Calculated properties

Formula, Space group, Method, Remark, ΔHf [eV atom⁻¹]
AlAuF6, #148, GGA-PBEsol, "doubtful: a missing or small moment may come from starting with too little spin, or none", -2.07